Calculated properties

With a mean-field microkinetic model on rev-vdW-DF2 (worse than guessing on published processes), we obtain for thermal ALD of Ru on Ru(10-15) using Ru(DMPD)2 and CH3OH (doses: 10 Pa for 2 s then 100 Pa for 10 s, with 5 s purges, dmpd: 2,4-dimethylpentadienyl) (remark: this model missed its lab check; every site acts as a step edge in the model; the precursor already loosens a ligand as it lands; the model has no sink for the precursor's carbon, so any that stays limits growth; no growth of Ru, with solid C favoured; that may be false, as this functional puts deposition too far uphill) a net Ru loading per cycle at T = 100 °C of 0.0051 atoms/nm², a net Ru loading per cycle at T = 200 °C of 0.00 atoms/nm², a net Ru loading per cycle at T = 300 °C of 0.00 atoms/nm² and a net Ru loading per cycle at T = 400 °C of 0.00 atoms/nm².